- Sc4AlBN6 (P3m1, No. 156): MACE-MPA-0 (machine-learned potential) volume 12.6 Å³ per atom